Computed values

amorphous SiO2 with 4.1×10¹⁴ OH/cm², reaction O-H* + Mo(NtBu)2(NMe2)2 → O-Mo(NtBu)2(NMe2)* + HNMe2 (Mo(NtBu)2(NMe2)2 = bis(tert-butylimido)bis(dimethylamido)molybdenum) at a full inhibitor layer of acetic acid (bound by AcOH + OH* → C2H3O2* + H2O; 3.4 per nm²), supercell area of 1.45 nm²
functional: optB88-vdW//r2SCAN+rVV10
remark: not checked against measurements; one patch of a glass that a learned potential made; the separated products may be too high; the slab has a lower form
net reaction energy with reactants and products at infinite separation: -0.43 eV

elementary step SiH3Cl* + * → SiH2Cl* + H* on Mo(111)
functional: r2SCAN+rVV10//rev-vdW-DF2
remark: not checked against measurements
reaction energy at infinite separation of the adsorbed species: -1.76 eV

cleavage of the Si–O bond in Si(OH)2F-OH by aqueous H3PO4, 3 additional explicit water molecules, 1 M etchant, associative mechanism
functional: PBE0-D3(BJ)/SMD//B3LYP-D4
remark: this method missed its lab check; the change with temperature is unreliable
decadic logarithm of the Eyring–Polanyi rate per bond in s⁻¹ at 80 °C with etchant at 1 mol dm⁻³: 4.9
decadic logarithm of the Eyring–Polanyi rate per bond in s⁻¹ at 160 °C with etchant at 1 mol dm⁻³: 4.5

a-In–Ga–Zn–O with cation ratio In:Ga:Zn = 2:2:1, Ga atom (neighbours O at 1.82, 1.83, 1.86 and 1.91 Å; nearest metal Zn at 3.00 Å), quenched structure 8, no defects
functional: r2SCAN ΔSCF
remark: not checked against measurements; a learned potential made the glass
ΔEB(Ga 2p) with respect to the pristine-film Ga average: 0.07 eV

gas-phase dissociative electron attachment e⁻ + SiPh(OMe) → Si(OMe) + Ph⁻
functional: r2SCAN-D4//ωB97X-D3(BJ)
remark: not checked against measurements
thermochemical onset at 0 K: 2.58 eV

amorphous Al2O3 with 7.2×10¹⁴ OH/cm², reaction Mo(MeCp)(CO)2(NO) → Mo(MeCp)(CO)(NO)* + CO (Mo(MeCp)(CO)2(NO) = dicarbonyl(methylcyclopentadienyl)(nitrosyl)molybdenum) at a full inhibitor layer of acetylacetone (enol) (bound by Hacac + OH* → C5H7O2* + H2O; 3.6 per nm²), supercell area of 1.11 nm²
functional: r2SCAN+rVV10
remark: a surface atom is drawn up, over an unknown barrier; an unconfirmed saddle; one patch of a glass that a learned potential made; the slab has a lower form
net Bader charge of the reacting O atom at the TS: -1.38 e
net Bader charge of the reacting Mo atom at the TS: 1.64 e
net Bader charge of the reacting C atom at the TS: 1.02 e

slab model of the orthorhombic Pca21 HfO2 (001) surface (free-standing, 6 cation layers), polar axis along c, uptake of 2 H2O per face per 26 Å² cell, face polarity as cut
functional: PBEsol on r2SCAN+rVV10 geometries
remark: not checked against measurements; the film left that phase as it relaxed, and what it became depends on the search; sensitive to the arrangement of H
vacuum level difference between the polar faces (positive minus negative): 0.01 eV

a-InGaZnO4 surface, OH coverage 6.9 nm⁻², reaction O-H* + O-HfCl3* → (O)2HfCl2* + HCl (later ligand exchange; following O-H* + HfCl4 → O-HfCl3* + HCl; the grafted Hf is bonded to one O and one OH of the surface), surface supercell of 1.16 nm²
functional: ωB97M-V//r2SCAN+rVV10
remark: r2SCAN+rVV10 missed its lab check on barriers; a higher saddle may lie on the way; no saddle was found; one patch of a glass that a learned potential made
forward activation energy: 1.50 eV

a-In–Ga–Zn–O with cation ratio In:Ga:Zn = 1:1:2, 90 O atoms, quenched structure 2, no defects
functional: r²SCAN
remark: not checked against measurements; a learned potential made the glass
std dev of initial-state ΔBE(O 1s) over atomic sites: 0.39 eV
min. O 1s ΔEB (initial state, vs. mean): -1.07 eV
highest O 1s binding energy shift from the atoms' average in the initial-state approximation: 0.83 eV

Pca2₁ Hf0.5Zr0.5O2 with 6.25% Gd on cation sites, compensated by vacancies on 1.56% of O sites, (001)-oriented film at -1% biaxial strain, single Hf15Zr15Gd2O63 special quasirandom structure
functional: LDA
remark: not checked against measurements
lattice constant a: 5.161 Å
cell length b: 4.965 Å
c lattice parameter: 5.082 Å

cyclo[CH(SiH)CHCHCHCH] on Si-terminated IrSi(011) (axes b < a < c)
functional: rev-vdW-DF2
shortest Si-Ir distance (adsorbate Si, surface Ir): 2.36 Å
shortest C-Si distance (adsorbate C, surface Si): 1.93 Å
shortest C-Ir distance (adsorbate C, surface Ir): 2.48 Å
Si–H bond length in the adsorbate: 1.51 Å
Si–C bond length in the adsorbate: 1.93 Å
longest C–C bond in the adsorbed species: 1.58 Å

amorphous Si2N2O functionalized with NH2 at 1.7/nm², OH at 3.4/nm² and NH at 3.4/nm², reaction N-H* + HfCl4 → N-HfCl3* + HCl, supercell area of 1.18 nm²
functional: HSE06-D3(BJ)//r2SCAN+rVV10
remark: not checked against measurements; its edge-sharing tetrahedra may be unusually reactive; one patch of a glass that a learned potential made; the slab has a lower form
ΔE, separated reactants → adsorbed products: -0.71 eV
net reaction energy with reactants and products at infinite separation: -0.26 eV
desorption energy of the gaseous by-product: 0.45 eV